Simulation summary

With r2SCAN+SOC, we obtain for trigonal Au5Ag4Bi in P3m1 (in the unit cell of Au5In4Bi) a D(E) averaged from about 0.2 eV below to about 0.2 eV above E_F of 0.330 states/eV per atom. With DFT-r2SCAN, we obtain for Nb2Pt5Al in Pmmm a D(E) averaged from about 0.2 eV below to about 0.2 eV above E_F of 0.941 states/eV per atom. Calculations on Y4Ni2ZnGa in R-3m with DFT-HSE06 yield a D(E) averaged from about 0.2 eV below to about 0.2 eV above E_F of 0.553 states/eV per atom. Calculations on rhombohedral Mn5CoNi in R3m (under biaxial strain of -2% in the (0001) plane) with DFT-r2SCAN yield a D(E) averaged from about 0.2 eV below to about 0.2 eV above E_F of 1.318 states/eV per atom, an E(ε) − E(0) of 17.72 meV/atom and a half-trace of the in-plane stress tensor (compression negative) of -14.50 GPa. With DFT (LDA), we obtain for tetragonal Ti5W4Al in P4/mmm a D(E) averaged from about 0.2 eV below to about 0.2 eV above E_F of 1.240 states/eV per atom. With optB88-vdW, we obtain for hexagonal Ta2GaSi in P6_3/mmc a D(E) averaged from about 0.2 eV below to about 0.2 eV above E_F of 0.560 states/eV per atom. With DFT-r2SCAN, we obtain for rhombohedral TaTiCo3Cu in R3m (uniaxial [0001] strain of +2.4%) a D(E) averaged from about 0.2 eV below to about 0.2 eV above E_F of 1.235 states/eV per atom, an E(ε) − E(0) of 6.994 meV/atom and a uniaxial stress (tension positive) of 7.121 GPa. With DFT-PBEsol, we obtain for orthorhombic ZrGeW2Si2 in Amm2 a D(E) averaged from about 0.2 eV below to about 0.2 eV above E_F of 0.481 states/eV per atom. Calculations on tetragonal MoW in P4/nmm with DFT (LDA) yield a D(E) averaged from about 0.2 eV below to about 0.2 eV above E_F of 0.551 states/eV per atom and a ⟨v_F⟩ of 4.972 10⁵ m/s. With DFT-r2SCAN, we obtain for Cu a D(E) averaged from about 0.2 eV below to about 0.2 eV above E_F of 0.282 states/eV per atom, a ⟨v_F⟩ of 11.53 10⁵ m/s, a VRH shear modulus G of 56.92 GPa, a Hill Young's modulus E_H of 152.8 GPa, a C11 of 199.5 GPa and a C12 of 142.4 GPa. In experiments on it, the shear modulus is 44 GPa (fcc), the Young's modulus is 120 GPa (fcc), the C11 is 168.4 GPa (fcc) and the C12 is 123 GPa (fcc, single crystal, 298 K). Calculations on Cu3Au-type PtCu3 (under biaxial strain of +2% in the (110) plane) with DFT-r2SCAN yield a D(E) averaged from about 0.2 eV below to about 0.2 eV above E_F of 0.413 states/eV per atom, an E(ε) − E(0) of 8.753 meV/atom and a half-trace of the in-plane stress tensor (compression negative) of 5.611 GPa.